Computed values

low quartz (silicon(IV) oxide), platinum at an interstitial site, charge -1, spin 1/2, about C1 symmetry, nucleus: Si with 4 O at 1.66 to 1.86 Å and 1 Pt at 2.20 Å, 2.2 Å from the atom with the most spin by DD-PBE0 on HSE06 geometries (remark: this charge is never the stable one; the isotropic part lacks core polarization) => isotropic ²⁹Si hyperfine coupling a -109 MHz, axial ²⁹Si hyperfine coupling b (A∥ = a + 2b) -7.26 MHz
InGaZnO4 (amorphous, quench rate = 270 K/ps), O atom (bonded to 2 In and 1 Ga; 2.98 Å from the defect) at an O vacancy holding two H (charge 0; as two H on metals; the missing O was bonded to 2 In and 1 Ga; nearest metals Ga at 1.8 Å, In at 2.3 Å, Zn at 2.8 Å, In at 2.9 Å and Zn at 3.5 Å) by LAK on r2SCAN geometries (remark: such values missed their lab check; a learned potential made the glass; includes a lasting rearrangement of the glass) => quadrupole coupling C_Q of ¹⁷O 5.00 MHz